Simulation summary

Formula & Symmetry & Case & Functional & Result \\
\hline
rhombohedral Zr$_{6}$CN$_{3}$ & R3, #146 & - & PW91 & density of states within about 0.2 eV of the Fermi level 0.625 states/eV per atom \\
rhombohedral WReS$_{4}$ & R3m, #160 & - & PBE+D3(BJ) & density of states within about 0.2 eV of the Fermi level 0.654 states/eV per atom \\
MnCr2Te4 & C2/m & - & PBEsol & density of states within about 0.2 eV of the Fermi level 0.518 states/eV per atom; spin polarisation near the Fermi level 51.03 %; largest spin moment on one atom 3.630 μB \\
Sn2S2SeTe & P3m1 & +1% biaxial strain in the (0001) plane & r²SCAN+rVV10 & density of states within about 0.2 eV of the Fermi level 0.214 states/eV per atom \\